Simulation summary

* TeS₂ in P2₁2₁2₁: rev-vdW-DF2 calculated min. direct gap 0.787 eV
* YAl₂Ga₆ in P6/mmm: PBEsol formation energy per atom -0.1 eV atom⁻¹
* CaMg₂Ir in Cmcm, -0.5% (001) biaxial strain: PET-OMAD-S (machine-learned potential) mean atomic volume 21 Å³ per atom
* YAlSi2 in P-3m1: PBEsol electronic density of states near the Fermi level (within about 0.2 eV) 0.275 states/eV per atom
* BaNb5O8 in P4/m, -0.75% biaxial strain in the (001) plane: PBEsol+DMFT max. long-lived d moment (PM state) 0.038 μ_B, maximum short-time (τ = 0) d-shell moment 1.540 μ_B, ratio of the quasiparticle effective mass to the band mass 1.101
* KAgO2 in Cmcm: PBEsol formation energy per atom -0.7 eV atom⁻¹
* Mo₃GaC₂ in P6₃/mmc: TPSS electronic density of states near the Fermi level (within about 0.4 eV) 0.678 states/eV per atom
* LaCr₄Se₈ in R-3m, magnetic ordering: ferromagnetic: r²SCAN total magnetic moment per atom 0.9 μB per atom
* CsPtO₆I in P312: MACE-MPA-0 (machine-learned potential) mean atomic volume 19 Å³ per atom
* Ag2Cu2O3 in I41/amd, at 3 GPa: HSE06 (remark: doubtful) total magnetic moment per atom 0.3 μB per atom
* TaPd in P4/nmm, +2% uniaxial deformation along [100]: EAM (force field) strain energy 1.200 meV per atom, uniaxial normal stress (compression negative) 1.181 GPa
* Ta₂Ge in I4/mcm: r2SCAN+SOC electronic density of states near the Fermi level (within about 0.2 eV) 0.464 states/eV per atom